| crystal | case | method | remark | result |
|---|---|---|---|---|
| C_Si at the coincidence-site-lattice interface between Si-terminated NiSi2(111) and O-terminated α-quartz SiO2(0001) | areal solute density 1/0.88 nm⁻², commensurate 7:4 surface cells, θ = 19.1°, ε(SiO2) = 2.4%, 2.4% | DFT-r2SCAN | not checked against measurements; an idealized interface, with no sites tried inside the SiO2; the partner has distorted; may depend strongly on the coverage; the conductor would break within itself first; the bare oxygen-rich face may have a lower form | free-surface segregation energy from its most stable form, off the lattice sites beside an empty Si site, in bulk NiSi2 (negative if bound) (solute on the NiSi2 fracture surface) -2.68 eV |
| C-for-Si substitution at the Si-terminated NiSi2(111)/Ta-terminated TaN(0001) (WC-type) CSL interface | areal solute density 1/0.88 nm⁻², commensurate 7:12 surface cells, θ = 10.9°, ε(TaN) = -1%, -1% | DFT-r2SCAN | not checked against measurements; an idealized interface, with no sites tried inside the TaN; the host has moments that may be an artifact; the conductor would break within itself first | free-surface segregation energy from its most stable form, off the lattice sites beside an empty Si site, in bulk NiSi2 (negative if bound) (solute on the TaN fracture surface) -3.20 eV |